First-principles data

- bare Cu(111) versus amorphous SiO2 with 4.1 OH per nm², initial uptake of bis(cyclopentadienyl)dimethylhafnium with no inhibitor, precursor at 10 Pa: transition-state theory on r2SCAN+rVV10 (no better than guessing on published processes) (remark: this method missed its lab check on sticking probabilities; first steps on ideal surfaces, not a film's selectivity; one patch of a glass that a learned potential made; the limits are for a further step that takes 1 s or no time; the slab has a lower form; this approach missed its lab check on selectivity; uptake on Cu(111) may be too high) lower limit of log10 of the uptake rate on Cu(111) over that on SiO2 (150 °C) -7.4, lower limit of log10 of the uptake rate on Cu(111) over that on SiO2 (250 °C) -8.4, lower limit of log10 of the uptake rate on Cu(111) over that on SiO2 (350 °C) -7.6, upper limit of log10 of the uptake rate on Cu(111) over that on SiO2 (150 °C) -2.7, upper limit of log10 of the uptake rate on Cu(111) over that on SiO2 (250 °C) -3.2, upper limit of log10 of the uptake rate on Cu(111) over that on SiO2 (350 °C) -3.3